Calculated properties

formula, case, functional, remark, "long-range migration barrier from the lowest-energy site, charge state +1 [eV]"
interstitial hydrogen in amorphous indium magnesium oxide (In:Mg = 5:1), "sample #5, 145 atoms", HSE06 (relaxed in HSE06), "a learned potential made the glass; the activation energy is too high, to judge by measurements on In-Ga-Zn oxides", 0.99